With PBEsol, we obtain for Pd2CuSn4 (space group C2/m) an atomic volume of 20.5 Å3/atom.